r2SCAN gives MnTi<sub>4</sub>N<sub>5</sub> (I4/mmm) a maximum local moment m<sub>max</sub> of 3.41 μ_B, a saturation magnetic polarisation J<sub>s</sub> of 0.00 T, an absolute value of the spin polarization at E<sub>F</sub> of 0.0 % and an E(lowest non-FM order) − E(FM) of -75 meV per magnetic atom.